Computed values

[HSE06 on r2SCAN+rVV10 geometries] Ce-substituted HfO2 with the tetragonal P42/nmc structure and an Ce cation fraction of 6.25%, film constrained in plane to the (111) net of the polar phase, biaxially strained by -1%, own lowest-energy orientation, alloy modeled by one Hf30Ce2O64 SQS (remark: not checked against measurements; the tetragonal cell is distorted, and is tetragonal only on average): highest filled level relative to the polar Pca21 film's (aligned at the anions) = -0.19 eV, lowest empty level relative to the polar Pca21 film's (aligned at the anions) = -0.03 eV
[transition-state theory on optB88-vdW//r2SCAN+rVV10] Cu (111), bare, HfCl4 adsorbed on a full inhibitor layer of HCOOH (bound by HCOOH → CHO2* + ½ H2; 6.7 per nm²), less one molecule per cell,, 1.48 nm² supercell (remark: not checked against measurements; with estimated vibrations): Arrhenius activation energy of molecular desorption (250 °C) = 2.02 eV, log10 of the rate constant of molecular desorption in s⁻¹ (150 °C) = -7.3, log10 of the rate constant of molecular desorption in s⁻¹ (250 °C) = -2.7, log10 of the rate constant of molecular desorption in s⁻¹ (350 °C) = 0.5
[hybrid DFT (HSE06)] m-HfO2 (space group P21/c) with substitutional La at 6.25% and Si at 3.12% of cation sites plus charge-compensating vacancies at 1.56% of O sites, zero external stress, random alloy modelled by one Hf29La2SiO63 SQS: mean static permittivity (at fixed strain) = 17.8, lowest principal static permittivity (at fixed strain) = 15.0, middle principal static permittivity (at fixed strain) = 18.2, highest principal static permittivity (at fixed strain) = 20.2
[r2SCAN with semicore states] amorphous In-Ga-Zn-O (In:Ga:Zn = 1:1:2), Zn atom (bonded to 4 O at 1.95 to 2.01 Å), defect-free quenched configuration #3 (remark: such values missed their lab check; a learned potential made the glass): quadrupole coupling C_Q of ⁶⁷Zn = 14.4 MHz
[vdW-DF2] AlCl3/CoSi2(111), clean surface, Si-Co-Si trilayer termination, undissociated, 0.91 molecules/nm²: shortest bond from adsorbate Al to surface Co = 2.52 Å
[DFT (r2SCAN)] wurtzite Al0.75Sc0.25N with Zn on 2.08% of the cation sites and O on 2.08% of the anion sites, stress-free, one quasi-random Al35Sc12ZnN47O cell: static permittivity perpendicular to c (at fixed strain) = 9.16, static permittivity along c (at fixed strain) = 11.95
[transition-state theory on CCSD(T)//PBE0-D3(BJ)] gas-phase reaction SbH2(NEtMe) → SbH + HNEtMe (remark: not checked against measurements; the products need a change of spin): log10 of the high-pressure rate constant in s⁻¹ (200 °C) = -4.7, log10 of the high-pressure rate constant in s⁻¹ (300 °C) = -1.5, log10 of the high-pressure rate constant in s⁻¹ (400 °C) = 0.7
[RPBE//rev-vdW-DF2] dissociation of adsorbed N2H4 into 2 adsorbed NH2 on Mo(110) at a Br precoverage of 6.2 nm⁻², surface cell area 1.12 nm² (remark: any barrier to entering the layer is left out): energy of the transition state relative to the gas-phase reactant = 0.08 eV